According to HSE06@PBE, the (100) facet of beta-lithium metagallate (film 8.1 angstroms in thickness) has a calculated band gap of 3.67 eV. As measured, bulk LiGaO2 (Pna21) has a band gap of 5.2 eV.